Calculations on ordered InAs<sub>0.8</sub>Sb<sub>0.2</sub> (100) (space group I-4m2) (slab thickness = 8.8 Å) with r²SCAN yield a VBM depth below vacuum of 4.94 eV.
Calculations on a 2D sheet of Bi<sub>2</sub>Sb<sub>2</sub>Se<sub>3</sub>Te<sub>3</sub> (space group Pm) (1L nanosheet) with PBE+rVV10L (remark: doubtful) yield a VBM depth below vacuum of 5.15 eV.
Calculations on the (100) surface of Ga2PAs (space group P-4m2) (5.9 Å film) with HSE06@PBE yield a VBM depth below vacuum of 5.48 eV.
Calculations on a sheet of Ge4H with PBE+D3(BJ) yield a VBM depth below vacuum of 4.45 eV.
Calculations on a sheet of SnGe5S3Se3 with HSE (remark: doubtful: the step to a band edge, which was taken from another method's bands, may not hold here) yield a VBM depth below vacuum of 4.64 eV.
Calculations on tetragonal silicon disulfide (110) (space group I-42d) (slab thickness = 13.3 Å) with GGA-PBEsol yield a VBM depth below vacuum of 6.73 eV.
With GGA-PBEsol, we obtain for the (11-20) surface of In2Ga3As5 (space group R3m) (4.1 Å film) a VBM depth below vacuum of 5.21 eV.
Calculations on zirconia (100) (space group P4<sub>2</sub>/nmc) (slab thickness = 7.2 Å) with HSE yield a VBM depth below vacuum of 7.05 eV.
Calculations on the (0001) surface of corundum-type In2O3 (space group R-3c) (4.9 Å film) with TPSS yield a VBM depth below vacuum of 5.44 eV. In the lab, In2O3 (Ia-3) shows an ionisation energy of 8.15 eV.
Calculations on the (11-20) surface of In5P2As3 (space group R3m) (8.5 Å film) with GGA-PBEsol yield a VBM depth below vacuum of 5.03 eV.
With GGA-PBE, we obtain for the (100) face of scandium indium nitride (Sc<sub>2</sub>InN<sub>3</sub>) (space group C2/m) (slab thickness = 9.6 Å) a VBM depth below vacuum of 4.10 eV.
Calculations on Cs<sub>2</sub>SnBr<sub>2</sub>I<sub>4</sub> (110) (space group Imm2) (slab thickness = 13.7 Å) with HSE06@PBE yield a VBM depth below vacuum of 6.45 eV.
Calculations on CsTlClI (110) (space group P4mm) (slab thickness = 17.1 Å) with DFT-LDA yield a VBM depth below vacuum of 5.10 eV.
With PBE+D3(BJ), we obtain for a sheet of InGaSe2 (space group P3m1) (4 layers) (remark: doubtful) a VBM depth below vacuum of 5.59 eV.
With r2SCAN+D3(BJ), we obtain for a 2D sheet of GeSSe (space group P3m1) (3-layer stack) (remark: doubtful) a VBM depth below vacuum of 6.33 eV.
Calculations on the (100) surface of NaZnAs (space group P4/nmm) (4.1 Å film) with vdW-DF-cx yield a VBM depth below vacuum of 3.15 eV.